Simulation summary

Calculations on Ge substituting for Ga in Sr3TaGa2O9 (P-3m1) (1 in 4) with r2SCAN+SOC yield an electronic density of states near the Fermi level (within about 0.4 eV) of 0.330 states/eV per atom.

Calculations on AgCu2I4 (I-4) with r2SCAN+rVV10 yield an electronic density of states near the Fermi level (within about 0.4 eV) of 0.712 states/eV per atom.

With optPBE-vdW, we obtain for the (10-10) surface plane of NiZr2P2 (P6_3/mmc, no. 194) (13.0 Å thick film) (remark: doubtful: it includes the strain energy of another functional's geometry) a γ_surf of 2.20 J/m².

Calculations on the (11-20) surface plane of CuAu3Mg4 (R-3m, no. 166) (4.6 Å thick film) with DFT-PBEsol yield a γ_surf of 0.97 J/m².